DFT results

[MACE-MPA-0 (machine-learned potential)] CoAg₂Cu (P4mm): G_Hill = 39.96 GPa, VRH Young's modulus = 106.8 GPa, C11 = 184.8 GPa, C12 = 56.98 GPa, C13 = 94.48 GPa, C33 = 124.5 GPa